Computed values

According to PET-MAD-S 1.6 (machine-learned potential), a neutral Pt-on-Mg antisite in MgZr2Pt (space group P4mm) (32-atom cell, from the pure elements) has a defect formation energy of -1.4 eV.
At the MS-PBEl level, a (100) slab of tetragonal Hf2RuGe2 (space group P4/mbm) (12.8 Å film) (remark: doubtful: it includes the strain energy of another functional's geometry) shows a surface energy of 2.0 J/m2.
According to HSE12s, the (001) surface of Ni8SnAs2 (space group P-1) (6.0 Å film) has a density of states within about 0.2 eV of the Fermi level of 0.495 states/eV per atom.
At the WC level, a neutral zinc vacancy (V(Zn)) (site 5 of 5) in tetragonal Sr2PtZn7 (space group P-4m2) (30-atom cell) shows a density of states within about 0.4 eV of the Fermi level of 0.447 states/eV per atom.
According to DFT-PBEsol, a substitutional palladium impurity (Pd(Fe)) in bcc iron (1 in 32) has a density of states within about 0.4 eV of the Fermi level of 0.964 states/eV per atom, a spin polarisation near the Fermi level of 24.42 %, a net spin moment of the cell of 68.16 μB and a largest spin moment on one atom of 2.299 μB.
According to PET-OMat-S+D3(BJ) (machine-learned potential), Ru substituting for Sn in cubic BaSnO3 (space group Pm-3m) (1 in 8) has a substitution energy of 2.8 eV.
According to DFT (LDA), La5YC3Se3 (space group Cm) (remark: doubtful: it includes the strain energy of another functional's geometry) has an energy of mixing from Y2CSe and La2CSe in the R-3m structure of 12.94 meV/atom.
According to DFT (LDA), a neutral Y interstitial in YNbSn (space group P4/nmm) (24-atom cell, from the pure elements) (remark: doubtful: it includes the strain energy of another functional's geometry) has a defect formation energy of 2.4 eV.
According to DFT (LDA), a neutral titanium vacancy (V(Ti)) (11-fold site) in triclinic Ti5Ni4P4 (space group P-1) (26-atom cell) has a density of states within about 0.4 eV of the Fermi level of 0.725 states/eV per atom.
According to HSE06+D3(BJ), monoclinic Hf2ZrSnS8 (space group C2/m) has a mean electron mass of 0.54 m_e.
At the MACE-MPA-0 (machine-learned potential) level, an iodine dopant on a sulfur site (I(S)) (site 3 of 3) in orthorhombic Cu2SiS3 (space group Fdd2) (1 in 12) shows a substitution energy of 1.6 eV.
According to DFT-PBEsol, tetragonal Ti3ZnAl2 (space group P4/mmm) has a density of states within about 0.2 eV of the Fermi level of 0.915 states/eV per atom, a shear modulus (Hill average) of 61.90 GPa, a Young's modulus (Hill average) of 158.6 GPa, an elastic constant C11 of 173.5 GPa, an elastic constant C12 of 90.11 GPa and an elastic constant C13 of 98.88 GPa.
At the GW (G₀W₀@r2SCAN) level, a rhodium dopant on a zinc site (Rh(Zn)) in hexagonal ZnTe (zinc telluride) (space group P6422) (1 in 12) shows a calculated widest gap near the Fermi level of 0.591 eV and a calculated gap between filled and empty levels of 0.591 eV. As measured, undoped ZnTe (F-43m) has a band gap of 2.26 eV (bulk).
At the r2SCAN+rVV10 level, a neutral copper vacancy (V(Cu)) in monoclinic CuAuF5 (space group C2/c) (28-atom cell) shows a mean outward shift of the defect site's first shell of neighbours of 0.176 Å and a largest shift of a host atom of 0.641 Å.
At the DFT-PBEsol level, tetragonal ScNi2P2 (space group I4/mmm) shows an elastic constant C33 of 309.2 GPa, an elastic constant C44 of 98.14 GPa, a Poisson's ratio (Hill average) of 0.292, a longitudinal speed of sound in a polycrystal of 7.002 km/s, a transverse speed of sound in a polycrystal of 3.797 km/s and an elastic Debye temperature of 540.5 K.
At the r2SCAN-L level, tetragonal VW2Si6 (space group I4/mmm) (remark: doubtful: it includes the strain energy of another functional's geometry) shows an energy of formation of -0.2 eV/atom.
At the rVV10 level, As substituting for Se (site 6 of 7) in Sn3GeSSe7 (space group P3m1) (1 in 21) (remark: doubtful: it relaxed to a cell whose proportions differ from the given one's by over 8%) shows a substitution energy of 1.3 eV.
At the DFT-PBEsol level, a palladium dopant on a nickel site (Pd(Ni)) (site 2 of 2) in monoclinic RuNi4Si10 (space group C2/m) (1 in 12) shows a density of states within about 0.4 eV of the Fermi level of 0.266 states/eV per atom.
According to DFT-r2SCAN, a neutral ruthenium-on-aluminum antisite defect (Ru(Al)) in cubic WRu2Al (space group Fm-3m) (32-atom cell) has a mean outward shift of the defect site's first shell of neighbours of 0.098 Å and a largest shift of a host atom of 0.113 Å.
According to DFT (LDA), a neutral Lu vacancy in KLuO2 (space group P63/mmc) (32-atom cell) (remark: doubtful: the moment doesn't fit the electron count, so bands are partly filled on this k-mesh) has a calculated widest gap near the Fermi level of 3.567 eV and a calculated gap between filled and empty levels of 0.000 eV.
According to DFT-PBEsol, tetragonal CoCr2O4 (cobalt chromite) (space group I41/amd) has a largest spin moment on one atom of 2.703 μB.
At the DFT-r2SCAN level, a (10-11) slab of hexagonal MnFe6Ge6 (space group P6/mmm) (7.5 Å film) (remark: doubtful) shows a surface energy of 1.3 J/m2.
According to PET-MAD-S 1.6 (machine-learned potential), a neutral palladium vacancy (V(Pd)) in rhombohedral Ca2Pd3Ga (space group R-3m) (24-atom cell, from the pure elements) has a defect formation energy of 2.1 eV.
At the HISS level, a neutral silicon vacancy (V(Si)) (site 5 of 9) in rhombohedral WCo4NiSi9 (space group R3m) (45-atom cell) shows a density of states within about 0.4 eV of the Fermi level of 0.199 states/eV per atom.